DFT results

compound; space group; theory; N_V (300 K) [per cm³]; separation of the two highest valence bands in the VBM spin channel [eV]; ΔE to VB top of opposite spin [eV]
orthorhombic I8MnNa5; Cmmm; r²SCAN+U+rVV10; 3.6e+20; 0.13; 0.18